Crystal & Space group & Case & Theory & Remark & Substitution energy [eV] \\
\hline
Nb2AlC MAX phase & P63/mmc & Mn substituting for Al, 1 in 8 & DFT-r2SCAN & - & 1.2 \\
Ti$_{3}$TaC & C2/m, no. 12 & substitutional O impurity at the C site, 1/6 substitution & DFT-r2SCAN & - & -3.9 \\
ordered Sn$_{0.25}$Ge$_{0.75}$S$_{0.5}$Te$_{0.5}$ & Pm, no. 6 & substitutional N impurity at the S site (5-fold site), 1/8 substitution & DFT-r2SCAN & - & 1.7 \\
AuCuAl & Ama2, no. 40 & substitutional In impurity at the Au site, 1/12 substitution & PET-OMat-S (machine-learned potential) & - & 1.0 \\
La$_{3}$Cu$_{2}$Al$_{3}$ & P2$_{1}$/m, no. 11 & substitutional Zn impurity at the Cu site, 1/8 substitution & MACE-MPA-0 (machine-learned potential) & - & -0.1 \\
WAlO$_{4}$ & Cmmm, no. 65 & substitutional In impurity at the W site, 1/4 substitution & AM05 & doubtful: it includes the strain energy of another functional's geometry & 2.5 \\
HfCoPtIn & R3m & Hg substituting for In, 1 in 8 & optPBE-vdW & doubtful: it includes the strain energy of another functional's geometry & 0.9 \\
Ag2CoAlF7 (silver cobalt aluminum fluoride) & Imma, orthorhombic & substitutional Cl impurity at the F site (Cl(F)) (next to 2 Co), 1 in 28 & DFT-r2SCAN & doubtful: two programs disagree under PBEsol & 1.7 \\
D022 NbPd$_{3}$ & - & substitutional Sc impurity at the Pd site (site 1 of 2), 1/27 substitution & DFT-r2SCAN & - & 0.3 \\
6R-TaS$_{2}$ & R3m, no. 160 & substitutional Sn impurity at the Ta site (site 2 of 2), 1/8 substitution & rev-vdW-DF2 & doubtful: it includes the strain energy of another functional's geometry & 4.1 \\
Sr$_{2}$CrN$_{3}$ & P$\bar{1}$, no. 2 & substitutional Ba impurity at the Sr site (site 1 of 2), 1/12 substitution & PET-OMat-S (machine-learned potential) & - & 0.5 \\
scheelite-type BaMoO4 & I41/a & Ge substituting for O, 1 in 16 & DFT-PBEsol & - & 6.7 \\
LaAgMo$_{2}$O$_{8}$ & I$\bar{4}$, no. 82 & substitutional Cu impurity at the Ag site, 1/4 substitution & vdW-DF3-opt2 & doubtful: it includes the strain energy of another functional's geometry & 0.5 \\
A15 Nb$_{3}$Pt & - & substitutional Y impurity at the Nb site, 1/24 substitution & DFT-HSE06 & - & 0.7 \\
Hf3Zr3FeBi2 & P31m & Na substituting for Zr, 1 in 9 & r2SCAN-L & doubtful: it includes the strain energy of another functional's geometry & 1.0 \\
ordered Hf$_{0.5}$Zr$_{0.5}$V$_{2}$ & F$\bar{4}$3m, no. 216 & substitutional W impurity at the Hf site, 1/4 substitution & DFT-PBEsol & - & -0.1 \\
M'-type GdTaO$_{4}$ & - & substitutional Bi impurity at the Ta site, 1/4 substitution & DFT-HSE06 & - & 8.4 \\
ilmenite-type LiNbO$_{3}$ & - & substitutional Fe impurity at the Li site, 1/8 substitution & DFT-r2SCAN & doubtful: the run may have ended in a false, metastable or unconverged electronic or spin state & 3.5 \\
ordered Sc$_{0.5}$In$_{0.25}$Al$_{0.25}$N & Cmmm, no. 65 & substitutional Zn impurity at the Al site, 1/6 substitution & DFT-r2SCAN & - & 3.6 \\
Pt$_{5}$AlSi & P4/mmm, no. 123 & substitutional Cd impurity at the Al site, 1/4 substitution & DFT-PBEsol & doubtful & 2.2 \\
MnPtPd$_{2}$ & P4/mmm, no. 123 & substitutional Cr impurity at the Mn site, 1/8 substitution & DFT-PBEsol & - & 0.5 \\
Zr$_{4}$Co$_{7}$Ge$_{6}$ & Im$\bar{3}$m, no. 229 & substitutional Ni impurity at the Ge site, 1/12 substitution & DFT-PBEsol & - & 1.6 \\
In5AlP5Sb & P3m1 & Ge substituting for P (site 2 of 5), 1 in 15 & DFT-r2SCAN & - & 1.3 \\
Ta4InC2As & P-6m2 & Sb substituting for As, 1 in 4 & DFT-HSE06 & - & 1.8 \\